PBEsol (partly with r2SCAN force constants) + T-matrix and Boltzmann transport gives the Si vacancy in beta-carborundum (charge +2, no free-carrier scattering) (remark: the same calculation in r2SCAN missed its lab check on dopants that give free carriers; the defect's scattering is probably a little low; may not be converged in the phonon mesh; the change in the bonds probably reaches beyond the atoms calculated; rough, as its electronic state depends on the k-points; a lower structure may have been missed; this charge state may not be the stable one; sensitive to a small gap between the defect's levels) a lattice thermal conductivity at room temperature for a defect concentration of 1 × 10¹⁷ cm⁻³ of 481 W/m·K, a κ_lat(300 K) at a defect concentration of 1×10¹⁸ cm⁻³ of 465 W/m·K, a kL (300 K, defect conc. 1e19 cm⁻³) of 362 W/m·K and a lattice heat conductivity for 1 × 10²⁰ defects per cubic centimetre at room temperature of 169 W/m·K.